Calculated properties

## monoclinic (P21/c) HfO2 with uncompensated vacancies on 1.56% of the O sites, stress-free, Hf32O63 cell
HSE06 on r2SCAN+rVV10 geometries results
remark: not checked against measurements
E − E_Pca2_1: -63.6 meV per formula unit

## tetragonal Hf0.75Zr0.25O2 (P42/nmc), cell and ions relaxed to zero stress, single Hf24Zr8O64 SQS cell
HSE06 on r2SCAN+rVV10 geometries results
remark: the same calculation in r2SCAN+rVV10 missed its lab check
E − E_Pca2_1: 65.6 meV per formula unit